DFT results

Within MACE-MPA-0 (machine-learned potential), Ni<sub>4</sub>PtRu (space group C2/m, monoclinic) is found to have a heat of formation of 0.03 eV atom⁻¹.
HgAsP (space group C2, monoclinic) was studied in HSEsol, where its calculated energy band gap equals 0.00 eV.
orthorhombic CaZrO3 (space group Pnma) (at 8 GPa) was studied in HSE06, where its a equals 5.692 Å, its unit-cell edge length b equals 7.887 Å, its c-axis lattice parameter equals 5.493 Å, its D<sub>calc</sub> equals 4.830 g/cm³, its mean nearest-neighbour (NN) spacing equals 2.114 Å and its min. O–1NN distance equals 2.069 Å. Experimentally, CaZrO3 (perovskite type, Pnma) at ambient pressure has a density of 4.621 g/cm³ (X-ray cell volume). Experimentally, CaZrO3 (perovskite, Pnma) has a = 4.02 Å (pseudocubic cell, on the paper's own axes).
Within PBEsol, Sr2FeCuO4 (space group C2/m) (at 1.5 GPa) is found to have a net magnetic moment μ of 0.00 μB/atom.
Within r2SCAN, TiSSe (space group I2<sub>1</sub>2<sub>1</sub>2<sub>1</sub>, orthorhombic) (-1% uniaxial strain along [010]) is found to have a hole eff. mass (directional harmonic avg.) of 0.985 m_e, a strain energy of 0.241 meV atom⁻¹ and a σ<sub>uniaxial</sub> (tensile > 0) of -0.160 GPa.
Within r2SCAN, Ni<sub>2</sub>Pt<sub>2</sub>CoFe (space group P-6m2, hexagonal) (at 4 GPa) is found to have a V/N of 12.4 Å³/atom.
Within HSEsol, CoRu<sub>2</sub>Si (space group F-43m, cubic) is found to have a D(E) averaged from about 0.2 eV below to about 0.2 eV above E<sub>F</sub> of 0.313 states/eV per atom, a spin polarization ratio near the Fermi energy of 20.29 % and a largest atomic spin magnetic moment of 2.022 μ_B.
Al<sub>4</sub>NiCo<sub>2</sub>Ru (space group P4/mmm, tetragonal) (+2.4% biaxial strain in the (100) plane) was studied in HSE03, where its calculated energy band gap equals 0.00 eV.
Within PBEsol, W3Ir (space group Pm-3n) is found to have a bulk modulus B<sub>0</sub> of 341 GPa.
HfCuIn (space group P-62m) (+0.5% biaxial strain in the (0001) plane) was studied in r2SCAN, where its V/N equals 18.0 Å³/atom.
Fe3Pd5 (space group Cmmm) (spins ferromagnetic) was studied in vdW-DF-cx (remark: doubtful: it includes the strain energy of another functional's geometry), where its heat of formation equals -0.05 eV atom⁻¹.
Within HSE06, In<sub>8</sub>AuAg<sub>3</sub> (space group I4<sub>1</sub>22, tetragonal) (remark: doubtful: it includes the strain energy of another functional's geometry) is found to have a heat of formation of -0.09 eV atom⁻¹.